Calculated properties

r²SCAN+rVV10 predicts that an SnS-type monolayer of SnGeSSe (Ge and Se above, Sn and S below) (uniform polarization reversal at fixed lattice, s is the path length over all atoms) (remark: not checked against measurements) has a polar metal displacement u_armchair at s = 1.4 Å of -0.30 Å, a polar metal displacement u_armchair at s = 1.57 Å of -0.41 Å and a polar metal displacement u_armchair at s = 1.74 Å of -0.51 Å.